DFT results

Compound, Space group, Method, Remark, Onset of direct absorption at 1 per μm [eV], Calculated onset above band gap [eV], Onset of direct absorption at 10 per μm [eV], Direct absorption at 589 nm [per μm], Efficiency of an ideal solar cell 0.5 μm thick by direct absorption [%]
C20H34N2NiO10, P-1, r²SCAN+rVV10 shifted to the HSE06 gap, -, 4.60, 0.73, 5.64, 0.00, 0.0
AlVO4, Cmcm, r²SCAN shifted to the HSE06 gap, -, 4.77, 0.02, 5.10, 0.00, 0.0
YHoO2Te, P21/m, r²SCAN shifted to the HSE06 gap, 4f levels left out, 3.44, 0.81, 4.01, 0.00, 1.4
ZnICl, Cmmm, r²SCAN+rVV10 shifted to the HSE06 gap, -, 4.52, 0.31, 5.15, 0.00, 0.0